Computed values

RPBE on r2SCAN geometries gives the recoil ejection of F from the surface of Si(100)-(2×1), with one OH and one H on each dimer, and every OH on the same side of the row, then modified (OH replaced by F: 3.4 per nm²) (kick along the outward normal to the F atom, which has 1 F-Si bond to the surface and is outermost, 1.18 nm² cell at 0 K) (remark: the same calculation in r2SCAN missed its lab check on differences between elements' cohesive energies) an energy to remove a neutral F atom to infinity without relaxation of 5.58 eV.